crystal  case  method  remark  smallest-magnitude principal component of A(²⁷Al) [MHz]  aluminum-27 A-tensor principal value ranked second by magnitude [MHz]  largest-magnitude principal value of the ²⁷Al hyperfine tensor [MHz]
aluminium nitride (AlN)  interstitial N, charge 0, spin 1/2, about Cs symmetry, nucleus: Al with 4 N at 1.87 to 1.90 Å, 4.44 Å from the atom with the most spin, mean of 2 alike  HSE  the isotropic part lacks core polarization  3.35  3.41  5.28
corundum (aluminum(III) oxide)  pair made of the H interstitial and a Si-for-Al substitution, charge -1, spin 1/2, about C3 symmetry, nucleus: Al with 6 O at 1.88 to 1.96 Å, 3.1 Å from the atom with the most spin  HSE  the isotropic part lacks core polarization  -3.92  -6.27  -6.27